| Compound | Symmetry | System | Functional | Result |
|---|---|---|---|---|
| BaCaTi2O6 (barium calcium titanium oxide) | P4/mmm, #123 | P4/mmm order with 33% unlike pairs | PBEsol | ρ_calc 5.144 g/cm³; mean distance to the closest neighbouring atom 2.096 angstrom |
| InGaAlP3 (indium gallium aluminum phosphide) | Cm, #8 | - | PBE | ρ_calc 3.727 g/cm³; mean distance to the closest neighbouring atom 2.412 angstrom; a-axis length 14.79 angstrom; b-axis lattice constant 3.987 angstrom; cell length c 9.558 angstrom; interaxial angle β in the conventional cell 105.7 degrees |
| TaCrN2 (tantalum chromium nitride) | P-6, #174 | - | PBE | ρ_calc 10.50 g/cm³; mean distance to the closest neighbouring atom 2.043 angstrom; a-axis length 5.067 angstrom; cell length c 5.570 angstrom; avg. NN distance at the Cr site (6 neighbors) 2.070 angstrom |
| In3ScO6 (indium scandium oxide) | R32, #155 | - | PBE | ρ_calc 6.219 g/cm³; mean distance to the closest neighbouring atom 2.127 angstrom; a-axis length 5.522 angstrom; cell length c 29.45 angstrom |
| intermetallic BaZrAl6 | P4/mmm, #123 | - | PBEsol | ρ_calc 4.025 g/cm³; mean distance to the closest neighbouring atom 2.959 angstrom; a-axis length 4.315 angstrom; cell length c 8.649 angstrom; avg. NN distance at the Al site (12 neighbors) 3.055 angstrom |
| Sn2Pb6Se5Te3 | Pm, #6 | - | rVV10 | ρ_calc 7.307 g/cm³; mean distance to the closest neighbouring atom 3.080 angstrom; a-axis length 9.003 angstrom; b-axis lattice constant 4.481 angstrom; cell length c 12.72 angstrom; interaxial angle β in the conventional cell 90.17 degrees |
| GaBSb2 | R3m | - | r2SCAN | ρ_calc 5.756 g/cm³; mean distance to the closest neighbouring atom 2.388 angstrom; a-axis length 4.021 angstrom; cell length c 20.03 angstrom; avg. NN distance at the Ga site (4 neighbors) 2.569 angstrom |
| intermetallic NbAu | P4/mmm, #123 | - | PBE | ρ_calc 13.30 g/cm³; mean distance to the closest neighbouring atom 2.799 angstrom; a-axis length 3.595 angstrom; cell length c 2.799 angstrom; avg. NN distance at the Au site (8 neighbors) 2.876 angstrom |